Calculations on HfN₆Ti₅ [P-6m2] with PW91 (remark: doubtful: it includes the strain energy of another functional's geometry) yield a formation energy per atom of -1.7 eV atom⁻¹. Calculations on ordered TaAs₀.₅P₀.₅ [P-6m2] with GGA-PBEsol yield a mean atomic volume of 16 Å³/atom. With GGA-PBE, we obtain for CoPt₃Si₈ [Cmmm] a distance from Si to its farthest first-shell neighbor of 3.031 Å. Calculations on F₄MnPb [I4₁/a] with r²SCAN yield a largest atomic spin magnetic moment of 4.600 Bohr magnetons. Calculations on AuCl₂Na [P4/mmm] with PET-OMat-S (machine-learned potential) (remark: without LO-TO splitting) yield a highest optical phonon frequency at Γ of 218 cm⁻¹. With PET-MAD-S 1.6 (machine-learned potential), we obtain for ordered Hf₂.₅Zr₂.₅Pt₃ [Amm2] a lowest optical-branch frequency at the BZ center (negative for an imaginary mode) of -31.85 cm⁻¹. With GGA-PBEsol, we obtain for CuO₆Pb₂W [I4/m] an a of 5.322 Å, a c-axis length of 8.888 Å, a ρ of 9.995 g/cm3 and an average nearest-neighbor distance ⟨d_NN⟩ of 2.075 Å. With LDA, we obtain for AgCu2Sn [P4/mmm] (remark: without LO-TO splitting) a highest optical phonon frequency at Γ of 183 cm⁻¹.